DFT results

## Ti2Mo3Si4 in P21/c, point defect Sb_Si (next to 4 Mo, 1 Si and 4 Ti), 1 in 16
hybrid DFT (HSE06) results
density of states within about 0.4 eV of the Fermi level: 0.489 states/eV per atom

## Ir2PtNiAl4 in P4mm
DFT (LDA) results
remark: doubtful: it includes the strain energy of another functional's geometry
energy of formation: -0.9 eV/atom

## FeCo5Pd2 in P3m1, (11-20) surface, 5.1 Å film
hybrid DFT (HSE06) results
remark: doubtful: the cells may be in different spin or electronic states, so their differences needn't come from the stated change
density of states within about 0.2 eV of the Fermi level: 0.159 states/eV per atom
spin polarisation near the Fermi level: 22.78 %
largest spin moment on one atom: 3.350 μB

## Ag2AuVS4 in I-42m, (100) surface, 13.8 Å film
hybrid DFT (HSE06) results
theoretical band gap: 0.7 eV